Computed values

Compound; System; Functional; Remark; Result
amorphous SiO2 with 4.1 OH per 100 Å² of surface; "reaction O-[C6H12BO2]* + MoO2Cl2 → O-MoOCl2(O[C6H12BO2])* at a full inhibitor layer of pinacolborane (bound by HBpin + H* → BC6H12O2* + H2; 2.8 per nm²), less one molecule per cell,, 1.45 nm² cell, gas at 10 Pa"; transition-state theory on rev-vdW-DF2//r2SCAN+rVV10; "not checked against measurements; one patch of a glass that a learned potential made; the slab has a lower form; with estimated vibrations"; log10 k_fwd (k_fwd in s⁻¹, adsorbed reactant) at 400 °C 1.1
chlorine-covered 2×1 silicon (001) surface; "band of the Ge-Si stretch of Si bonded to three Cl and Ge (mixed with the skeletal bend at Si bonded to three Cl and Ge; symmetric Si-Cl stretch of Cl bonded to Si; one mode per cell) at the reacting site after the step SiCl2(g) + Cl* → SiCl3* (at a surface Ge atom next to Ge), 2.4 nm² cell"; rev-vdW-DF2; the product may have lower forms; vibrational frequency in the harmonic approximation 311 cm-1